Simulation summary

1. five-coordinate site of α-AlF3(01-12), reaction Al(OH)* + 2 F* → Al vacancy + AlF2(OH)(g) at a top Al atom (originally bonded to 5 F), lateral cell area of 1.92 nm²: ωB97M-V//r2SCAN+rVV10 (remark: not checked against measurements) energy required for desorption of the etch product 5.85 eV